DFT results

Formula	Space group	Functional	ΔH$_{f}$ [eV per atom]
Ru2CSi	P21	PBEsol	0.1